Q: What does r2SCAN give for an In atom (bonded to 5 O; to 6 O without the defect; 2.05 Å from the defect) at an O vacancy (charge 0; the missing O was bonded to 3 In and 1 Zn; nearest metals In at 1.6 Å, Zn at 1.8 Å, In at 2.0 Å, In at 2.9 Å and In at 3.7 Å) in amorphous InZnO_x (In/Zn = 2/1) (remark: such values missed their lab check, which had only other elements; a learned potential made the glass; includes a lasting rearrangement of the glass)?
A: The ¹¹⁵In quadrupolar coupling constant C_Q is -122 MHz and the electric-field-gradient (EFG) asymmetry η is 0.84.

Task: estimate the r2SCAN with semicore states result for a Ga atom (bonded to 5 O at 1.85 to 2.01 Å) in non-crystalline Ga2O3 (pristine, quenched model 6) (remark: such values missed their lab check; a learned potential made the glass).
Answer: ⁷¹Ga quadrupolar coupling constant C_Q -19.3 MHz

Q: What does r2SCAN+rVV10//rev-vdW-DF2 give for the reaction HCHO* → CH2* + O* on Mo(110) precovered with 2.3 acac per nm² (1.75 nm² cell, acac: acetylacetonate) (remark: the same calculation in rev-vdW-DF2 missed its lab check on clean surfaces' barriers; the layer has a lower arrangement that the search missed)?
A: The ETS − EIS, with the adsorbed reactant as initial state is 0.54 eV.

Q: What does harmonic transition-state theory on RPBE//rev-vdW-DF2 give for the reaction Si2H6* → SiH3SiH2* + H* on Si-terminated IrSi(011) (axes b < a < c) precovered with 4.4 PF3 per nm² (periodic surface cell of 1.57 square nanometres) (remark: the saddle has no imaginary mode on a rigid slab; any barrier to entering the layer is left out)?
A: The log10 of the reactive uptake coefficient at 300 °C, excluding site blocking by the layer is -15.5.

Q: What does r2SCAN ΔSCF on r2SCAN+rVV10 geometries give for a surface Pt atom (bonded to H and 9 Pt; level with the adsorbate-free surface's top heavy atom; one of 3 alike) beside the adsorbed product of the step Pt(MeCp)Me3 → C9H15Pt* + H* (Pt(MeCp)Me3 dissociates at a C-H bond of the ring's methyl) on bare Pt(111) (coverage 0.94 per nm²) (remark: its lab check passed, but had no case like this; the program warned about the relaxation's electronic state; the product may have lower forms)?
A: The BE(Pt 4f7/2) relative to the Fermi edge with single-line experimental calibration is 70.90 eV, the Pt 4f7/2 core-level shift with respect to the substrate line is -0.16 eV, the initial-state component of the Pt 4f7/2 binding energy shift with respect to the substrate line is -0.38 eV and the final-state contribution to the Pt 4f7/2 core-level shift relative to the substrate peak is 0.22 eV.

Task: estimate the ωB97X-D3(BJ) result for gaseous SeMe(NHtBu)⁻ (doublet, in loosely held pieces, anion of: (tert-butylamido)(methyl)selenium) (remark: the ion is at best metastable).
Answer: net atomic charge of selenium in the Hirshfeld scheme -0.61 e and Hirshfeld ρs(Se) 0.00

Task: estimate the HSE06 on r2SCAN geometries result for an In atom (bonded to 6 O; 3.28 Å from the defect) at an O vacancy holding two H (charge 0; as two H on metals; the missing O was bonded to 1 In and 2 Ga; nearest metals Ga at 2.0 Å, Ga at 2.2 Å, In at 2.7 Å, In at 3.4 Å and In at 3.6 Å) in a-In–Ga–Zn–O with cation ratio In:Ga:Zn = 3:1:1 (remark: such values missed their lab check, which had only other elements; a learned potential made the glass).
Answer: ¹¹⁵In quadrupolar coupling constant C_Q 170 MHz

Task: estimate the r2SCAN+rVV10 result for MoS2 (molybdenum sulfide) (space group P6_3/mmc) (2H, uniaxial tensile stress along [0001]).
Answer: true axial stress σt under 11.3% tensile strain 1.80 GPa, true axial stress σt under 11.9% tensile strain 1.79 GPa, true axial stress σt under 12.5% tensile strain 1.77 GPa, true axial stress σt under 13.1% tensile strain 1.75 GPa, true axial stress σt under 13.8% tensile strain 1.71 GPa and true axial stress σt under 15% tensile strain 1.64 GPa

Task: estimate the B2GP-PLYP-D3(BJ)//ωB97X-D3(BJ) result for gaseous MnCp(CO)(NCMe) (name: (acetonitrile)(carbonyl)(cyclopentadienyl)manganese) (remark: the singlet is spin-contaminated, so the true gap is probably about twice this; a ground state's spin is unsure; spin-contaminated).
Answer: Eel(S = 0) − Eel(S = 1) -0.35 eV

Task: estimate the r2SCAN result for the complex formed by a vacancy on the arsenic sublattice and a hydrogen interstitial (V_As–H_i) in zinc-blende AlAs (space group F-43m) (charge +2, C3v symmetry, local vibrational mode: the 3rd highest of 3, mostly of atoms other than the defect's H, in a phonon gap) (remark: its lab check passed, but had no case like this).
Answer: ω_harm 275 cm⁻¹, vibrational wavenumber in the harmonic approximation using a cell with 64 sites and a single k point 275 cm⁻¹ and harmonic wavenumber with deuterium substituted for the hydrogen atom of the defect 272 cm⁻¹

Q: What does r2SCAN+rVV10 give for an O atom (in C4H10AlO; bonded to C and Al, and to La of the surface; accepting 2 H bonds from O) of the adsorbed product of the step O-H* + AlMe2(OiPr) → O-AlMe(OiPr)* + CH4 on hexagonal La2O3(0001) hydroxylated to 10.0 OH groups/nm² (adsorption density 0.83 nm⁻²) (remark: one of several forms of this termination; the surface is metastable, as it has a lower form; the product may have lower forms)?
A: The r(O-C) is 1.43 angstrom, the r(O-Al) is 1.79 angstrom, the r(O_ads–La_surf) is 3.03 angstrom, the shortest d(H···A) of the accepted O–H···A hydrogen bonds is 2.08 angstrom and the height above the topmost non-hydrogen atom of the adsorbate-free surface is 1.2 angstrom.

Q: What does HSE06 on r2SCAN+rVV10 geometries give for aluminum-doped HfO2 in the polar Pca2_1 phase, Al on 12.5% of cation sites with compensating V_O on 3.12% of O sites ((001) film with εxx = εyy = 0% in the film plane, one Hf28Al4O62 SQS supercell, homogeneous reversal, former spacer layers carrying the polarization afterwards and former polar layers acting as spacers) (remark: a more distorted form of the stress-free polar phase is lower)?
A: The computed energy gap (at the transition state) is 5.57 eV.

Q: What does HSE06 on r2SCAN geometries give for an O atom (bonded to 2 In and 1 Ga; 3.41 Å from the defect) at an O vacancy holding one H (charge -1; as H on metal; the missing O was bonded to 1 In, 2 Ga and 1 Zn; nearest metals Ga at 1.8 Å, Ga at 2.2 Å, In at 2.5 Å, Ga at 3.0 Å and Zn at 3.2 Å) in a-In–Ga–Zn–O with cation ratio In:Ga:Zn = 3:2:1 (remark: such values missed their lab check; a learned potential made the glass; it may ionize in a larger cell; metals trap two of the electrons, and in HSE06 such forms are almost never as stable as charge +1; includes a lasting rearrangement of the glass)?
A: The nuclear quadrupole coupling constant C_Q of ¹⁷O is 5.41 MHz.

Q: What does HSE06 give for the complex formed by gallium substituting for magnesium and a vacancy on the magnesium sublattice (Ga_Mg–V_Mg) in B1 MgO (charge 0, spin 1/2, about Cs symmetry, nucleus: O with 5 Mg at 2.13 to 2.23 Å, with the most spin) (remark: HSE06, which gave the structure, may spread the hole too far)?
A: The site-projected net spin of p character (PAW sphere) is 0.621 electrons.

Task: estimate the r2SCAN result for a Zn atom (bonded to 4 O; 3.47 Å from the defect) at interstitial H (charge +1; as a hydroxyl; nearest metals Zn at 2.3 Å, Zn at 2.4 Å, Zn at 2.5 Å, Zn at 2.8 Å and In at 3.3 Å) in amorphous InZnO_x (In/Zn = 1/3) (remark: such values missed their lab check; a learned potential made the glass; includes a lasting rearrangement of the glass).
Answer: electric quadrupole interaction constant C_Q(⁶⁷Zn) 25.8 MHz and electric-field-gradient (EFG) asymmetry η 0.69

Task: estimate the optB86b-vdW on r2SCAN geometries result for manganese diffusing by the vacancy mechanism in V2N (vanadium nitride) (space group P-31m) (at a V lattice site with a paired V vacancy, rich limits bounded by the pure elements or by spontaneously forming vacancies, no competing compounds included) (remark: the same calculation in r2SCAN missed its lab check; diffusion in real samples may be far faster).
Answer: V-rich activation energy for diffusion via equilibrium vacancies 4.88 eV and N-rich activation energy for diffusion via equilibrium vacancies 3.24 eV

Q: What does optB88-vdW//rev-vdW-DF2 give for the reaction Hf(N(CH3)2)CpN* → HfCpN* + N(CH3)2* on Hf/N-terminated HfN(100) (remark: this method puts whole depositions too far uphill)?
A: The reaction energy for separately adsorbed reactants and products is 0.89 eV.

Task: estimate the DD-r2SCAN result for the complex formed by fluorine substituting for oxygen and yttrium substituting for zirconium (F_O–Y_Zr) in monoclinic ZrO2 (space group P2_1/c) (minimum-energy configuration at every charge state) (remark: not checked against measurements).
Answer: relaxation volume for q = +1, EF at the VBM 5.7 Å3 and ΔV_rel (q = +1, EF = EC) 6.0 Å3

Q: What does rev-vdW-DF2 give for the reaction SiH2Br* → SiH2* + Br* on Si-terminated HfSi(210) (axes b < c < a)?
A: The Si–Br distance in the transition state, breaking bond is 2.90 angstrom, the imaginary frequency of the transition state (magnitude, rigid slab) is 103 cm⁻¹, the net Bader charge of the adsorbate at the transition state is -0.82 e and the E_ZPE(TS) − E_ZPE(IS) is -0.01 eV.

Q: What does r2SCAN give for the recoil ejection of SiCl from the surface of α-cristobalite SiO2(101) surface with 4.9 Cl atoms per nm² (SiCl launched as a whole along the outward normal, its Si having 3 bonds to surface O and lying 1.88 Å below the outermost atom, 1.63 nm² surface cell, T = 0 K) (remark: not checked against measurements)?
A: The energy cost of removing a neutral SiCl group with both fragment and surface held rigid is 15.79 eV.

Q: What does r2SCAN+rVV10 give for a surface Hf atom (bonded to 6 O, and to O of the adsorbate; 1.5 Å below the adsorbate-free surface's top heavy atom) beside the adsorbed product of the step O-HfBr3* + H2O → O-HfBr2(OH)* + HBr (earlier: HfBr4 binds at O-H and loses Br as HBr) on monoclinic HfO2(-111) hydroxylated to 2.3 bridged and 2.3 terminal OH groups/nm² (adsorption density 0.76 nm⁻²) (remark: the product may have lower forms)?
A: The shortest Hf–O bond is 2.07 angstrom, the longest Hf–O bond is 2.32 angstrom and the r(Hf_surf–O_ads) is 2.17 angstrom.

Q: What does RPBE//rev-vdW-DF2 give for atomic I on Co–Si-terminated CoSi(100) in the presence of 4.3 adsorbed PF3 per nm² (periodic surface cell of 1.17 square nanometres) (remark: the same calculation in rev-vdW-DF2 missed its lab check on clean surfaces)?
A: The adsorbate binding energy (negative = attractive) is -1.75 eV and the change in E_ads with respect to the pristine surface (positive = less strongly bound) is 0.43 eV.

Q: What does r2SCAN+rVV10 give for the reaction O-AlMe(OiPr)* + O3 → O-Al(OiPr)(CH2-OOOH)* (oxidant's insertion; following O-H* + AlMe2(OiPr) → O-AlMe(OiPr)* + CH4; the grafted Al is bonded to one O and one OH of the surface) on hydroxylated alpha-Al2O3 (0001) surface with 15.3 bridging OH groups per square nanometre (1.37 nm² simulation cell) (remark: other bonds change too)?
A: The zero-point energy correction to the reaction energy from the separated reactants to the product is 0.16 eV.

Q: What does ωB97M-V/C-PCM//B3LYP-D4 give for the aqueous cleavage of the Ge-Ge bond of GeH2(GeH3)-GeH3 (a cluster model of germanium) by OH⁻ (6 further explicit waters, etchant at 1 mol/L, direct path with no adduct) (remark: this method missed its lab check; the change with temperature is unreliable; ωB97M-V's barriers for Ge and SiGe are far above those from measured etch rates)?
A: The log10 of the Eyring rate constant per bond (s⁻¹) at 80 °C and 1 M etchant is -4.8.

Q: What does r2SCAN+rVV10 give for an adsorbed Ag monomer on compressively strained Cu(110) (3%, biaxial) (remark: this method missed its lab check on metal adatoms)?
A: The adsorption energy referenced to the isolated gas-phase atom (negative if bound) is -3.036 eV.

Task: estimate the r2SCAN result for cobalt substituting for zinc (Co_Zn) in sphalerite (ZnS) (minimum-energy configuration at every charge state) (remark: not checked against measurements).
Answer: isotropic elastic dipole in charge state 0 (positive for lattice expansion) -1.0 eV

Task: estimate the ωB97X-D3(BJ) result for the transition state of the gas-phase protolysis SiH(N(CH3)2)3 + HBr → SiHBr(N(CH3)2)2 + HN(CH3)2 (singlet pathway, elementary step 2 of 2).
Answer: imaginary frequency magnitude 50 cm⁻¹ and total Hirshfeld charge of the reactant 1 fragment 0.21 e

Task: estimate the transition-state theory on r2SCAN+rVV10 result for one Ne atom on free-standing graphene with a four-atom hole (one C and its three neighbours) (remark: not checked against measurements; rough, by a factor of ten or more; no tunnelling).
Answer: common logarithm of the passage rate in s⁻¹ through one opening from gas at 1 bar and 25 °C -18.0, log10 of the pre-exponential factor in s⁻¹ for permeation per pore from the gas at 1 bar and 25 °C 5.5, common logarithm of the passage rate in s⁻¹ through one opening from gas at 1 bar and 400 °C -4.6 and log10 of the pre-exponential factor in s⁻¹ for permeation per pore from the gas at 1 bar and 400 °C 5.8

Task: estimate the optB88-vdW//rev-vdW-DF2 result for dissociation of adsorbed AlHF2 into AlHF* and F* on Al-terminated Ni2Al3(10-11) (remark: this method puts whole depositions too far uphill).
Answer: reaction energy for separately adsorbed reactants and products 0.31 eV

Q: What does HISS give for a Si dangling bond (backed by three O) with added SH near the interface of nitrided SiO2 on Si(001) (at a depth of 5.9 Å in amorphous SiO2 from interface 1) (remark: one site in one model; the site was built around H, so may be tight; a lower structure may be missing; not checked against measurements)?
A: The passivation reaction energy (negative if exothermic) exchanging atoms with orthorhombic S8 and H2 molecules (Fermi level at mid-gap of Si) is -1.14 eV and the H2S passivation energy E_pass with 1/2 H2 evolved (EF = Ev + Eg/2 of Si, exothermic if negative) is -0.64 eV.

Q: What does HSE06 + transition-state theory with r2SCAN prefactors give for interstitial H in amorphous In-Hf-Zn oxide (In:Hf:Zn = 3:1:2) (145-atom sample no. 2) (remark: a learned potential made the glass; the activation energy is too high, to judge by measurements on In-Ga-Zn oxides)?
A: The log₁₀(D / cm² s⁻¹) in charge state +1 at 100 °C is -16.5, the log₁₀(D / cm² s⁻¹) in charge state +1 at 200 °C is -13.1, the log₁₀(D / cm² s⁻¹) in charge state +1 at 300 °C is -10.9 and the log₁₀(D / cm² s⁻¹) in charge state +1 at 400 °C is -9.4.

Q: What does r2SCAN + transition-state theory give for H_i in a-In-Y-O (In:Y = 5:1) (averaged across sites) (remark: a learned potential made the glass; not checked against measurements; in r2SCAN it would probably ionise first at some sites)?
A: The log₁₀ Γ (Γ in s⁻¹), minimum-barrier H hop between metal sites, charge -1, T = 100 °C is 2.1, the log₁₀ Γ (Γ in s⁻¹), minimum-barrier H hop between metal sites, charge -1, T = 250 °C is 5.2 and the log₁₀ Γ (Γ in s⁻¹), minimum-barrier H hop between metal sites, charge -1, T = 400 °C is 6.9.